Computed values

Calculations on an N atom (in C8H21N2Si; bonded to 2 C and Si, and to Cu of the surface) of reacted SiH2(NEt2)2 (split into C8H21N2Si (on Cu and O) and H (on Cu)) on bare Cu<sub>2</sub>O (111) substrate (adsorbate coverage of 0.81 per nm²) with r2SCAN+rVV10 (remark: another termination may be more stable; the surface is metastable, as it has a lower form; includes a rearrangement of the slab; other products may be lower) yield a bond length N-C of 1.50 Å, a bond length N-Si of 1.81 Å, a bond length N-Cu (to the surface) of 1.96 Å and a height above the adsorbate-free surface's top heavy atom of 1.4 Å.

With r2SCAN+rVV10, we obtain for an N atom (bonded to 2 C and Si) of intact adsorbed SiH3(NiPr2) on bare Ge(100), with buckled dimers (p(2×2)) (coverage 0.78 per nm²) a bond length N-C of 1.48 Å, a bond length N-Si of 1.69 Å and a height above the adsorbate-free surface's top heavy atom of 3.1 Å.

With r2SCAN+rVV10, we obtain for an N atom (in C12H31MoN4, which has no bond to the surface; bonded to 2 C and Mo) of reacted Mo(NtBu)2(NMe2)2 (turned into C12H31MoN4 (with H from the slab, with no bond to the surface)) on Ru(0001) slab with H adatoms in threefold fcc sites at full monolayer coverage (adsorbate coverage of 0.63 per nm²) (remark: other products may be lower) a bond length N-C of 1.45 Å, a bond length N-Mo of 1.93 Å and a height above the adsorbate-free surface's top heavy atom of 3.9 Å.

With r2SCAN+rVV10, we obtain for an N atom (bonded to 2 C and Sn; one of 2 alike) of intact adsorbed Sn(NMe2)4 on clean monoclinic HfO<sub>2</sub>(-111) slab (adsorbate coverage of 0.76 per nm²) a bond length N-C of 1.44 Å, a bond length N-Sn of 2.07 Å and a height above the adsorbate-free surface's top heavy atom of 2.7 Å.

With r2SCAN+rVV10, we obtain for an N atom (in C4H12N2Zr; bonded to 2 C and Zr) of the adsorbed product of the step O-H* + O-Zr(NMe2)3* → (O)2Zr(NMe2)2* + HNMe2 (earlier: Zr(NMe2)4 binds at O-H and loses NMe2 as HNMe2) on a-InGaZnO<sub>4</sub> (6.9 OH/nm²) (adsorbate coverage of 0.86 per nm²) (remark: one small patch, and a learned potential made the glass; the surface is metastable, as it has a lower form; the product may have lower forms) a bond length N-C of 1.45 Å, a bond length N-Zr of 2.04 Å and a height above the adsorbate-free surface's top heavy atom of 1.3 Å.

Calculations on an N atom (in C6H18N3Ti; bonded to 2 C and Ti) of reacted TiCp(NMe2)3 (split into C6H18N3Ti (on Si and Ti) and C5H5 (on Ti)) on bare C54-TiSi2(001) (coverage 0.64 per nm²) with r2SCAN+rVV10 (remark: the thin slab distorts; the surface is metastable, as it has a lower form; other products may be lower) yield a bond length N-C of 1.45 Å, a bond length N-Ti of 1.98 Å and a height above the adsorbate-free surface's top heavy atom of 4.1 Å.

With r2SCAN+rVV10, we obtain for an N atom (bonded to 2 C and Hf) of intact adsorbed Hf(NEt2)4 on adsorbate-free Mo(110) (adsorbate coverage of 0.65 per nm²) a bond length N-C of 1.46 Å, a bond length N-Hf of 2.11 Å and a height above the adsorbate-free surface's top heavy atom of 4.8 Å.

Calculations on an N atom (in C4H12NSi; bonded to 2 C and Si; accepting an H bond from O) of the adsorbed product of the step O-H* + SiH2(NEt2)2 → O-SiH2(NEt2)* + HNEt2 on silicon (100) surface (2×1) whose dimers each carry one hydrogen atom and one OH group, with all the groups on the same side of the row (adsorbate coverage of 0.85 per nm²) with r2SCAN+rVV10 (remark: the surface is metastable, as it has a lower form; the product may have lower forms) yield a bond length N-C of 1.48 Å, a bond length N-Si of 1.75 Å, a hydrogen-bond length from H to its acceptor (accepted from O) of 1.73 Å and a height above the adsorbate-free surface's top heavy atom of 1.8 Å.

With r2SCAN+rVV10, we obtain for an N atom (in C12H31GaN3; bonded to 2 C and Ga; accepting an H bond from O) of reacted Ga(NEt2)3 (turned into C12H31GaN3 (with H from the slab, on O)) on α-cristobalite SiO2(101) with 4.9 single silanols per nm² (coverage 0.61 per nm²) (remark: other products may be lower) a bond length N-C of 1.47 Å, a bond length N-Ga of 1.91 Å, a hydrogen-bond length from H to its acceptor (accepted from O) of 1.64 Å and a height above the adsorbate-free surface's top heavy atom of 1.9 Å.

Calculations on an N atom (in C11H22HfN3; bonded to 2 C and Hf) of reacted HfCp(NMe2)3 (split into C11H22HfN3 (on N and Si) and H (on N)) on clean β-Si<sub>3</sub>N<sub>4</sub>(0001) surface (adsorbate coverage of 0.67 per nm²) with r2SCAN+rVV10 (remark: the surface is metastable, as it has a lower form; other products may be lower) yield a bond length N-C of 1.46 Å, a bond length N-Hf of 2.09 Å and a height above the adsorbate-free surface's top heavy atom of 4.2 Å.